Simulation summary

Compound; Case; Functional; Mean length of the bonds between Au and the ligand's endocyclic N [angstrom]; nHB donated to outer-shell waters; Number of H-bonds accepted by the solute from the outer waters
[Au(C₂H₃N₃)₂]⁺ dissolved in water; "linear, singlet, ligand bound by 2 ring N, protonated at ring N ×2; ligand, in any protonation state: 1,2,4-triazole"; B3LYP-D4/C-PCM with 12 explicit outer waters; 2.030; 2; 2